{"compound": "orthorhombic Ba5Ir2O10", "space_group": "C2221, No. 20", "method": "r²SCAN", "effective mass of electrons [m_0]": 13.00}
{"compound": "hexagonal MgNi6Ge6", "space_group": "P6/mmm, No. 191", "method": "r²SCAN", "free-carrier plasma frequency [eV]": 3.92, "rms band velocity at the Fermi level [×10⁵ m/s]": 3.61, "resistivity–mean free path product (ρλ) [×10⁻¹⁶ Ω m²]": 13.2, "lowest free-carrier plasma energy [eV]": 3.08, "ħω_p (max) [eV]": 5.21, "best-axis ρλ [×10⁻¹⁶ Ω m²]": 7.89}
{"compound": "Y(NO3)3", "space_group": "P21/c", "method": "r²SCAN+rVV10", "n(Y 4d) per atom summed over filled states": 1.1, "mean energy of the filled yttrium 4d states measured from the valence band edge [eV]": -4.09, "n(N 2p) per atom summed over filled states": 1.8, "mean energy of the filled nitrogen 2p states measured from the valence band edge [eV]": -7.54, "n(O 2p) per atom summed over filled states": 4.4, "mean energy of the filled oxygen 2p states measured from the valence band edge [eV]": -2.99}
{"compound": "rhombohedral Sc2NiIr3", "space_group": "R-3m, No. 166", "method": "r²SCAN", "interband imaginary permittivity ε″ at 0.5 eV": 94, "interband imaginary permittivity ε″ at 0.75 eV": 68, "interband imaginary permittivity ε″ at 1 eV": 47, "interband imaginary permittivity ε″ at 1.25 eV": 41, "interband imaginary permittivity ε″ at 1.5 eV": 41, "interband imaginary permittivity ε″ at 2 eV": 33}
{"compound": "tetragonal calcium squarate", "space_group": "I41/amd, No. 141", "method": "r²SCAN", "Vzz(Ca) [×10²¹ V/m²]": 3.51, "η of the EFG at Ca": 0.00, "magnitude of e²qQ/h at the Ca site [MHz]": 3.47, "highest-frequency Ca NQR line [MHz]": 0.743, "Vzz(O) [×10²¹ V/m²]": -11.5, "η of the EFG at O": 0.71}
{"compound": "K2TbDyTe4", "space_group": "P2/m", "method": "r²SCAN+rVV10", "VB1–VB2 splitting [eV]": 0.00}
{"compound": "monoclinic LaMnO4", "space_group": "P21/c, No. 14", "method": "r²SCAN+U", "Mn magnetic moment [Bohr magnetons]": 1.55}
{"compound": "rhombohedral K2CdGeBr6", "space_group": "R3, No. 146", "method": "r²SCAN+rVV10", "energy above the ground-state hull [meV per atom]": 45, "E_coh [eV per atom]": 2.87, "theoretical density [g cm⁻³]": 3.94}
{"compound": "hexagonal Zr6IrAs2", "space_group": "P-62m, No. 189", "method": "r²SCAN", "ε1 at 633 nm": -2.1, "absorptive part ε2 of the complex permittivity for 633 nm light": 22}
{"compound": "monoclinic Ag2CuCoO4", "space_group": "P2/m, No. 10", "method": "r²SCAN+U", "n(O 2p) per atom summed over filled states": 5.0, "mean energy of the filled oxygen 2p states measured from the valence band edge [eV]": -3.94}
{"compound": "monoclinic C8H12BGaIN4S2", "space_group": "C2/m, No. 12", "method": "r²SCAN+rVV10", "valence-band hole effective mass at an angle of 16° to c [m_0]": 4.7, "m* of holes at 16° from the normal to (100) [m_0]": 9.2, "hole eff. mass (b direction) [m_0]": 11}
{"compound": "orthorhombic ordered Pd7Sb0.5As0.5", "space_group": "Amm2, No. 38", "method": "r²SCAN", "minimum palladium–arsenic bond distance d_min [angstrom]": 2.60, "minimum palladium–antimony bond distance d_min [angstrom]": 2.69, "Pd–Pd nearest-neighbor distance [angstrom]": 2.70}
{"compound": "BaIn3Bi", "space_group": "I4mm", "method": "r²SCAN+rVV10", "band center ε_6s − EF of occupied Bi states [eV]": -10.97, "n(Bi 6p) per atom summed over filled states": 3.7, "band center ε_6p − EF of occupied Bi states [eV]": -2.79}
{"compound": "orthorhombic CrSnO(BO3)", "space_group": "Pnma, No. 62", "method": "r²SCAN+U", "V/N [A^3/atom]": 12.0}
{"compound": "monoclinic Cu2RhO2(SeO4)", "space_group": "C2/c, No. 15", "method": "r²SCAN", "elastic modulus c46 [GPa]": 2.3}
{"compound": "tetragonal Ga2PoSe2", "space_group": "I41md, No. 109", "method": "r²SCAN+rVV10", "Vzz(Se) [×10²¹ V/m²]": -9.43, "η of the EFG at Se": 0.05}